formula	case	method	remark	change in the same atom's Hf 4f binding energy on introducing the defect [eV]
HfO2 (monoclinic, (001) orientation) on SiO2 (amorphous)	Hf atom (bonded to 5 O at 1.95 to 2.12 Å; 2.1 Å from the defect's centre; 1.7 Å into the monoclinic HfO2 from the interface) at an O vacancy (charge +2; 3.5 Å into the monoclinic HfO2 from the interface) in a stack	HSE06 ΔSCF	atoms' shifts narrowly missed their lab check; one small model of the interface; atoms move off their sites; the defect has rebonded away from its first site; the frozen core made Hf's shifts 21% too large in test molecules	1.51